{"formula": "molybdenum phosphide", "sg": "P-6m2", "case": "isolated 0.8 nm thick (0001) slab, 5-atomic-layer slab, Mo termination on both surfaces, ordered N overlayer adsorbed on the upper one at a coverage of 5.5 atoms/nm², 300 K, current ∥ [11-20]", "xc": "DFT (r2SCAN)", "remark": "not checked against measurements", "ratio to the bulk's conductivity (at the same constant relaxation time)": 0.177}